## Sc32RuBi15Sb16 (Pm-3m)
r2SCAN+rVV10 results
net magnetic moment μ: 0.00 Bohr magnetons per atom

## cubic Na3Cu3As2S6 (#217)
hybrid DFT (HSE06) results
calculated Eg^dir: 2.04 eV
ρ: 2.48 g cm⁻³
formation energy ΔEcp relative to the most competing phases: 90 meV/atom

## Mg3CdTe4 (P63/mmc)
r2SCAN+rVV10 results
volume per atom: 26.6 Å^3/atom

## Gd4Hf3O12 (R3)
DFT (r2SCAN) results
volume per atom: 13.3 Å^3/atom

## trigonal FeAsO4 (#152), neutral O-site vacancy
r2SCAN+U results
change in total supercell magnetisation on introducing a vacancy: 0.00 μB

## orthorhombic Be2GaGeSiN5 (#21)
DFT (r2SCAN) results
bulk elastic modulus: 218 GPa

## MnAl2SnN4 (I-4)
DFT (r2SCAN) results
volume per atom: 12.1 Å^3/atom

## B1 ScSb (1 0 0)
the study of adsorption in HSE06 (starting from r2SCAN's structures) results
O adsorption energy (HSE06): -0.33 eV

## perovskite YGaO3 (0 1 0) (#62), against: GaAs
band alignment (HSE06, as a correction to r2SCAN) results
HSE06 limiting barrier height from GaAs at the most stable surface: 1.97 eV

## monoclinic In2SeS2 (#9)
r2SCAN+rVV10 results
net magnetic moment μ: 0.00 Bohr magnetons per atom

## Mn7Ni8Al5 (P4/mmm), (001) surface
DFT (r2SCAN) results
E_surf: 2.30 J/m²

## tetragonal NdRuSiH (#129)
DFT (r2SCAN) results
formation energy from the elements: -0.84 eV atom⁻¹

## orthorhombic Al8NbMo3N16H8 (#25)
DFT (r2SCAN) results
rigidity modulus: 54 GPa
elastic modulus (E): 131 GPa

## orthorhombic Sc12Co2Ru2IrSn (#71)
DFT (r2SCAN) results
bulk elastic modulus: 85 GPa

## trigonal CaZr2N3 (0001) (#164)
DFT (r2SCAN) results
vacuum work function: 3.25 eV

## trigonal Sc9Sn2N8 (#164)
r2SCAN+rVV10 results
formation energy from the elements: -1.95 eV atom⁻¹

## monoclinic GaIrV2O8 (2 0 1) (#12), on: cation
r2SCAN+U results
E_ads (H2O, metal/metalloid ion site): -0.89 eV
E_ads (NH3, metal/metalloid ion site): -1.30 eV
relative energy of adsorption ΔEad(H2O) − ΔEad(NH3) at a surface metal or metalloid ion: 0.41 eV

## tetragonal TaNbAl2 (#139)
DFT (r2SCAN) results
net magnetic moment μ: 0.00 Bohr magnetons per atom

## ZnBeSe2 (Pmn21)
DFT (r2SCAN) results
ρ: 4.86 g cm⁻³
cohesive energy: 3.45 eV atom⁻¹

## tetragonal Li6SbAs (#141)
DFT (r2SCAN) results
rigidity modulus: 30 GPa
elastic modulus (E): 71 GPa

## monoclinic Cu3Mg2VO6 (#12)
r2SCAN+rVV10 results
bulk elastic modulus: 147 GPa

## η-AuSn4 (Ccce), (010) surface
DFT (r2SCAN) results
r2SCAN-calculated energy of nondissociative adsorption of CO2: -0.06 eV

## tetragonal BaCrP (#129)
hybrid DFT (HSE06) results
calculated band-gap energy: 0.00 eV

## monoclinic Ba3Sr(O2)4 (#12)
G0W0@r2SCAN results
calculated G₀W₀ quasiparticle band gap: 4.94 eV

## orthorhombic LaMnSi (#62)
hybrid DFT (HSE06) results
ρ: 5.39 g cm⁻³
formation energy ΔEcp relative to the most competing phases: 27 meV/atom

## HgCdS2 (I-42d)
r2SCAN+rVV10 results
calculated Eg^dir: 0.62 eV

## monoclinic KHf20Ta6C24Se4 (0 0 1) (#10)
learned potential, on a structure that it relaxed and DFT didn't results
ΔE_O* (MLFF energy and relaxation, not DFT-relaxed): 2.41 eV

## AgHfF6 (C2/m), (20-1) surface
r2SCAN+rVV10 results
remark: a learned potential puts a cut that couldn't be used 0.08 J/m² lower
χ (semilocal DFT): 7.54 eV
semilocal ionization energy: 8.43 eV

## monoclinic Ba2LaReO6 (#4)
DFT (r2SCAN) results
largest atom-resolved magnetic moment: 0.86 μB
magnetisation μ0M: 0.00 T
FM stabilisation energy against the most favourable competing order: -7 meV per magnetic atom

## hexagonal TaPd6Al (0001) (#194)
DFT (r2SCAN) results
E_surf: 1.75 J/m²

## cubic BaRuIn3 (#221)
DFT (r2SCAN) results
bulk elastic modulus: 66 GPa

## tetragonal WNi9Zn2 (0 0 1) (#139)
DFT (r2SCAN) results
r2SCAN-calculated energy of nondissociative adsorption of N2: -0.67 eV